Calculated properties

Compound & Case & Theory & Remark & E$_{m}$ into a neighbouring V_Pd [eV] \\
\hline
Sn substituted at the Pd position in non-crystalline Pd$_{80}$Si$_{20}$ & mean value over the sites sampled & PBEsol on r2SCAN geometries & not checked against measurements; a learned potential made the glass; sites were chosen for an easy hop of the host's atom & 0.18 \\